Calculated properties

tetragonal Mg14InSn (No. 123), neutral interstitial N, 32-atom cell, from the pure elements
functional: MACE-MPA-0 (machine-learned potential)
defect formation energy: -1.5 eV

hexagonal La2PdAgGe2 (No. 187), (11-20) face, 4.4 Å film
functional: r²SCAN+D3(BJ)+SOC
work function: 3.8 eV

IrCu (P4/nmm), (001) surface, 14.0 Å film
functional: HSE06 hybrid DFT
work function: 5.8 eV

tetragonal Ba2Pb2Ta3NbO12 (No. 107)
functional: DFT (PBEsol)
calculated band gap: 0.0 eV

Zr3Ir2PdAl3, (10-10) film, about 12 Å thick (on the ordered crystal's own axes), with Hf for the outermost Zr
functional: DFT-LDA
work function: 4.0 eV

tetragonal Ti2NiPtGe2 (No. 115)
functional: vdW-DF3-opt2
bulk modulus: 156 GPa

monoclinic HfZrTa2Nb2 (No. 8)
functional: r2SCAN meta-GGA
lattice constant a: 8.214 Å
lattice constant b: 4.742 Å
lattice constant c: 2.987 Å
density: 11.66 g/cm³
mean distance to the nearest neighbour: 2.864 Å
mean distance from Hf to its 14 nearest neighbours: 3.105 Å

BaSrTe2 (R-3m)
functional: DFT (PBEsol)
volume: 39 Å³/atom